Computed values

At the one-shot HSE06 on r²SCAN+rVV10 orbitals and geometries level, a freestanding Hf<sub>0.5</sub>Zr<sub>0.5</sub>O<sub>2</sub> membrane with (001) faces and 6 cation layers, derived from the monoclinic P21/c polymorph (Hf and Zr in alternate planes, with 2 × (O replaced by NH) on each face per 27 Å² cell) (remark: this method missed its lab check; sensitive to the arrangement of H; the k-mesh can miss a band edge) shows an ionisation energy (from the bulk band edge, face with the higher vacuum level) of 6.96 eV and an ionisation energy (from the bulk band edge, face with the lower vacuum level) of 6.54 eV. According to one-shot HSE06 on r²SCAN+rVV10 orbitals and geometries, an unsupported 6-cation-layer HfO<sub>2</sub> (001) slab cleaved from the tetragonal P42/nmc phase (indexed on a 3.6 × 3.6 × 5.2 Å cell, with 2 × (O added as a peroxide) on each face per 25 Å² cell) (remark: this method missed its lab check; it may have no barrier to the lower form; only metastable; the k-mesh can miss a band edge) has an ionisation energy (from the bulk band edge, face with the higher vacuum level) of 10.12 eV and an ionisation energy (from the bulk band edge, face with the lower vacuum level) of 8.59 eV. According to r²SCAN+rVV10, an unsupported 8-cation-layer ZrO<sub>2</sub> (100) slab cleaved from the tetragonal P42/nmc phase (indexed on a 3.6 × 3.6 × 5.2 Å cell, with 1 NH3 taken up on each face per 37 Å² cell) (remark: the same calculation in HSE06 missed its lab check; it may have no barrier to the lower form; sensitive to the arrangement of H; only metastable; the k-mesh can miss a band edge) has an ionisation energy (from the bulk band edge, face with the higher vacuum level) of 7.33 eV and an ionisation energy (from the bulk band edge, face with the lower vacuum level) of 6.39 eV.